DFT results

Task: estimate the DFT-PBEsol result for Ba₂MnTeO₆ (space group Fm-3m) (remark: not the ground state).
Answer: formation enthalpy -2.08 eV/atom

Q: What does DFT-PBEsol give for B2 W₀.₅Mo₀.₅?
A: The formation enthalpy is -0.01 eV/atom.

Q: What does DFT-PBEsol give for Ti₂InN (space group R-3m)?
A: The formation enthalpy is -1.19 eV/atom.

Task: estimate the DFT-PBEsol result for TiCoSi (space group P-62m).
Answer: formation enthalpy -0.86 eV/atom

Task: estimate the PET-OMat-S (machine-learned potential) result for ordered InP₀.₁₂₅As₀.₇₅Sb₀.₁₂₅ (space group R3m).
Answer: formation enthalpy -0.20 eV/atom

Q: What does DFT (r2SCAN) give for Nb₇Pt (space group I4/mmm)?
A: The formation enthalpy is -0.22 eV/atom.

Task: estimate the hybrid DFT (HSE06) result for L1₂-ordered Pt₃Ag.
Answer: formation enthalpy -0.01 eV/atom

Task: estimate the DFT (LDA) result for NbPd₃Zn₂ (space group P4/mmm) (remark: doubtful: it includes the strain energy of another functional's geometry).
Answer: formation enthalpy -0.57 eV/atom

Q: What does r²SCAN+rVV10 give for Cd4MgS5 (space group R3m) (remark: doubtful: it includes the strain energy of another functional's geometry)?
A: The formation enthalpy is -0.98 eV/atom.

Q: What does DFT (LDA) give for VCuAl2 (space group P4/mmm)?
A: The formation enthalpy is -0.27 eV/atom.

Task: estimate the r²SCAN+rVV10 result for Sn₂TaSe₄Te₂ (space group P3m1).
Answer: formation enthalpy -0.42 eV/atom

Task: estimate the PET-MAD-S 1.6 (machine-learned potential) result for WCuAl4 (space group I4/mmm).
Answer: formation enthalpy -0.11 eV/atom

Q: What does DFT (r2SCAN) give for LaAu₂ZnGa (space group I-4m2)?
A: The formation enthalpy is -0.67 eV/atom.

Task: estimate the SOGGA result for Ga₃Al₂P₄N (space group R3m).
Answer: formation enthalpy -0.31 eV/atom

Q: What does r²SCAN+SOC give for BaIn2Se4 (space group I422)?
A: The formation enthalpy is -1.24 eV/atom.

Q: What does LAK give for ordered In₀.₇₅Ga₀.₂₅N (space group R3m) (remark: doubtful: it includes the strain energy of another functional's geometry)?
A: The formation enthalpy is -0.24 eV/atom.